First-principles data

crystal & space group & system & theory & remark & principal ⁹¹Zr hyperfine value (smallest in size) [MHz] & principal ⁹¹Zr hyperfine value (middle in size) [MHz] & principal ⁹¹Zr hyperfine value (largest in size) [MHz] \\
\hline
monoclinic ZrO₂ & P2₁/c, No. 14 & (Nb_Zr + Hᵢ) complex, charge +1, spin 1/2, about C1 symmetry, nucleus: Zr with 7 O at 2.05 to 2.26 Å, 3.41 Å from the atom with the most spin & HSE06 & hardly checked against measurements for such a metal; the isotropic part is numerically unsure by about 3 MHz; the isotropic part lacks core polarization & -9.66 & -10.9 & -11.4 \\